Formula & Case & Method & Remark & Result \\
\hline
carbon-doped oxide (SiCOH) with two CH3 for every three Si (amorphous Si27C18O45H54 model) & reaction Si-CH3 + HCl → Si-Cl + CH4 of one molecule with one Si-CH3 bond, minimum from a search over such bonds & r2SCAN+rVV10 & this method missed its lab check on reaction energies; the glass is a bond-switching model & E(reacted glass) + E(gas-phase by-product) − E(pristine glass) − E(gas-phase reactant) -1.14 eV \\
dissociation of adsorbed CH2CHCHCH2O into adsorbed CH2CHCHCHO and H on Ir(211) & - & non-spin-polarized r2SCAN+rVV10//rev-vdW-DF2 & the same calculation in rev-vdW-DF2 missed its lab check; these minima needn't be the lowest & ETS − E_min, with min the local minimum just before the transition state 0.552 eV; Ea,rev from the local minimum directly following the TS 0.666 eV \\
extra Rh atom in OSG (SiCOH) with a methyl group on every Si & charge state 0, averaged over cells & r2SCAN meta-GGA & not checked against measurements; the glass is a bond-switching model & overall barrier to travel 10 Å from the most stable position 1.34 eV \\
gaseous SrCp & name: (cyclopentadienyl)strontium & binary-encounter-Bethe (BEB) theory on Hartree-Fock orbitals with an ωB97M-V threshold & not checked against measurements & maximum total electron-impact ionization cross section 16.4 Å²; electron ionization (EI) cross-section peak energy 55 eV \\